Within r²SCAN with half a core hole, an O atom (neighbours Ga at 1.87 Å (which has 4 O), In at 2.09 Å (5 O), In at 2.21 Å (5 O), In at 2.54 Å (4 O); 2.4 Å from the defect) at an O vacancy (charge 0; the missing O was bonded to 2 In and 1 Ga; nearest metals Ga at 1.9 Å, In at 1.9 Å, In at 2.4 Å, Zn at 3.3 Å and Zn at 3.4 Å) in amorphous InGaZnO4 with a low mass density of 4.75 g cm⁻³ (broadened by 1 eV, energy scale aligned to the experimental peak of ZnO) (remark: such values missed their lab check; a learned potential made the glass; the structure isn't a minimum in HSE06) is found to have an O K-edge absorption threshold (taken at a cross-section of 0.25 Mb) of 531.63 eV, a centre of gravity of the oxygen K-edge X-ray absorption spectrum over 528–548 eV of 538.63 eV, an O K-edge NEXAFS peak position (1st of 3) of 535.7 eV, an E_peak (O K-edge XAS, 2nd of 3 peaks) of 538.0 eV and an energy position of peak 3 of 3 in the O K-edge absorption spectrum of 540.9 eV.

An O atom (in C4H9O; bonded to C, and to Si of the surface) of reacted butanal (turned into C4H9O (with H from the slab, on Si)) on Si(100)-(2×1) with two H atoms per dimer, one at each end (adsorbed at an areal density of 0.85/nm²) was studied in r²SCAN+rVV10 (remark: other products may be lower), where its bond distance R(O–C) equals 1.43 Å, its adsorbate–surface O–Si bond length equals 1.65 Å and its z coordinate relative to the highest non-hydrogen atom of the slab without adsorbate equals 1.6 Å.

a ferroelectric o-phase (Pca21) Hf0.5Zr0.5O2 (111) layer between two grounded Ru (0001) contacts (6 cation planes thick, ordered alloy, hcp Ru strained to fit the film, abrupt single-domain model, polarization counted from cubic fluorite, polarized from bottom to top, with one added O atom just above cation plane 1 from the bottom (by its place in the cubic fluorite), one per 45 Å², neutral cell) was studied in PBEsol with a finer k-mesh on r²SCAN+rVV10 geometries (remark: not checked against measurements; the defect is spread over several sites), where its formation energy of the added O (relative to O2 at 0 K, uncorrected) equals -1.80 eV.

the chromium–xenon neutral-atom pair in isolation (lowest state found, referenced to the free atoms) was studied in scalar-relativistic ωB97M-V (remark: not checked against measurements), where its interatomic potential energy U(r) at r = 0.7 Å equals 654.2 eV, its interatomic potential energy U(r) at r = 0.8 Å equals 412.1 eV, its interatomic potential energy U(r) at r = 0.9 Å equals 270.1 eV, its interatomic potential energy U(r) at r = 1 Å equals 178.5 eV, its interatomic potential energy U(r) at r = 1.1 Å equals 117.9 eV and its interatomic potential energy U(r) at r = 1.2 Å equals 79.96 eV.